{"formula": "trigonal niobium molybdenum germanide (NbMoGe2)", "sg": "P3m1, No. 156", "xc": "LDA", "E_f [eV per atom]": -0.21}